When the complex formation equilibrium [Ir(H$_2$O)$_6$]³⁺ + C$_2$H$_8$N$_2$ ⇄ [Ir(C$_2$H$_8$N$_2$)(H$_2$O)$_4$]³⁺ + 2 H$_2$O in aqueous medium (ligand, in any protonation state: ethylenediamine) is calculated with ωB97M-V/SMD//B3LYP-D4 with 12 explicit outer waters plus a DLPNO-CCSD(T) correction found without them (remark: the same calculation in ωB97M-V/SMD missed its lab check; the method's mean absolute error on like measurements is 2.3 log units; a structure keeps a stray imaginary mode), the log10 of the binding constant at 25 °C is 30.8.
We ran LC-ωPBE-D3(BJ)/SMD//B3LYP-D4 with no outer waters on the reaction [Ba(H$_2$O)$_9$]²⁺ + C$_3$H$_2$O$_4$²⁻ ⇌ [Ba(C$_3$H$_2$O$_4$)(H$_2$O)$_8$] + H$_2$O in aqueous solution (ligand, in any protonation state: malonate) (remark: the same calculation in ωB97M-V/SMD missed its lab check; the method's mean absolute error on like measurements is 10.4 log units) and found that its log10 of the binding constant at 25 °C is 3.4.
When the ligand exchange reaction [NiBr(H$_2$O)$_5$]⁺ + Br⁻ → [NiBr$_2$(H$_2$O)$_4$] + H$_2$O in water is calculated with r2SCAN-D4/SMD//B3LYP-D4 with 12 explicit outer waters (remark: the same calculation in ωB97M-V/SMD missed its lab check; the method's mean absolute error on like measurements is 2.9 log units), the log10 of the binding constant at 25 °C is -2.8.
We ran ωB97M-V/SMD//B3LYP-D4 with no outer waters on the aqueous-phase ligand substitution [Hg(H$_2$O)$_6$]²⁺ + C$_5$H$_7$O$_2$⁻ → [Hg(C$_5$H$_7$O$_2$)(H$_2$O)$_3$]⁺ + 3 H$_2$O (ligand, in any protonation state: acetylacetonate) (remark: this method missed its lab check; the method's mean absolute error on like measurements is 9.3 log units) and found that its log10 of the binding constant at 25 °C is 20.3 and its standard Gibbs energy of reaction at 25 °C is -116.1 kJ/mol.
We ran PBE0-D3(BJ)/SMD//B3LYP-D4 with no outer waters on the aqueous equilibrium [Pd(C2H3O2)(H2O)3]⁺ + C2H3O2⁻ ⇌ [Pd(C2H3O2)2(H2O)2] + H2O (ligand, in any protonation state: acetate) (remark: the same calculation in ωB97M-V/SMD missed its lab check; the method's mean absolute error on like measurements is 10.0 log units) and found that its log10 of the binding constant at 25 °C is 11.4.
We ran ωB97M-V/SMD//B3LYP-D4 with no outer waters on the aqueous complexation [Ag(C$_3$H$_2$O$_4$)(H$_2$O)$_2$]⁻ + C$_3$H$_2$O$_4$²⁻ = [Ag(C$_3$H$_2$O$_4$)$_2$]³⁻ + 2 H$_2$O (ligand, in any protonation state: malonate) (remark: this method missed its lab check; the method's mean absolute error on like measurements is 9.3 log units) and found that its log10 of the binding constant at 25 °C is 2.9 and its standard Gibbs energy of reaction at 25 °C is -16.4 kJ/mol.
When aqueous F⁻ association ([CeF₂(H₂O)₇]²⁺ + F⁻ = [CeF₃(H₂O)₅]⁺ + 2 H₂O) is calculated with ωB97M-V/C-PCM//B3LYP-D4 with no outer waters (remark: the same calculation in ωB97M-V/SMD missed its lab check), the log10 of the binding constant at 25 °C is 29.4.
We ran r2SCAN-D4/SMD//B3LYP-D4 with 12 explicit outer waters on the aqueous reaction of [Ag(C$_3$H$_4$N$_2$)(H$_2$O)$_2$]⁺ with C$_3$H$_4$N$_2$ to form [Ag(C$_3$H$_4$N$_2$)$_2$]⁺ and 2 H$_2$O (ligand, in any protonation state: pyrazole) (remark: the same calculation in ωB97M-V/SMD missed its lab check; the method's mean absolute error on like measurements is 2.9 log units) and found that its log10 of the binding constant at 25 °C is 3.7.
We ran PBE0-D3(BJ)/SMD//B3LYP-D4 with 12 explicit outer waters on the aqueous equilibrium [Bi(SO4)(H2O)6]⁺ + SO4²⁻ ⇌ [Bi(SO4)2(H2O)6]⁻ (ligand, in any protonation state: sulfate) (remark: the same calculation in ωB97M-V/SMD missed its lab check; the method's mean absolute error on like measurements is 3.3 log units) and found that its log10 of the binding constant at 25 °C is 3.3.
When the aqueous equilibrium [Ag(C2H3N3)(H2O)2]⁺ + C2H3N3 ⇌ [Ag(C2H3N3)2]⁺ + 2 H2O (ligand, in any protonation state: 1,2,4-triazole) is calculated with ωB97M-V/SMD//B3LYP-D4 with no outer waters (remark: this method missed its lab check; the method's mean absolute error on like measurements is 9.3 log units), the log10 of the binding constant at 25 °C is 3.5 and the standard Gibbs energy of reaction at 25 °C is -20.2 kJ/mol.
We ran LC-ωPBE-D3(BJ)/SMD//B3LYP-D4 with no outer waters on the aqueous equilibrium [Ga(C2H4NO2)2(H2O)2]⁺ + C2H4NO2⁻ ⇌ [Ga(C2H4NO2)3] + 2 H2O (ligand, in any protonation state: glycinate) (remark: the same calculation in ωB97M-V/SMD missed its lab check; the method's mean absolute error on like measurements is 10.4 log units) and found that its log10 of the binding constant at 25 °C is 18.4.
When the reaction [Mn(H$_2$O)$_6$]³⁺ + HPO$_4$²⁻ ⇌ [Mn(H$_2$PO$_4$)(OH)(H$_2$O)$_4$]⁺ + H$_2$O in aqueous solution (ligand, in any protonation state: phosphate) is calculated with ωB97M-V/SMD//B3LYP-D4 with 12 explicit outer waters (remark: this method missed its lab check; the method's mean absolute error on like measurements is 2.5 log units), the log10 of the binding constant at 25 °C is 10.0 and the standard Gibbs energy of reaction at 25 °C is -56.9 kJ/mol.